1. NiAs-type MoN [P63/mmc, no. 194], ε_[0001] = -3%, uniaxial: DFT-LDA calculated band gap 0.0 eV; vs experiment: unstrained MoN (hexagonal, ordered, P63mc): band gap = 0 eV (a metal, no gap)